According to DFT (PBEsol), nitratine (NaNO3) (R-3c) (+1.5% biaxial strain in the (0001) plane, other dimensions held) has a calculated minimum direct energy gap of 3.250 eV.
According to mBJ, tetragonal SnAl2HfO6 (P4/mmm) (at 2 GPa) has a calculated minimum direct energy gap of 2.843 eV.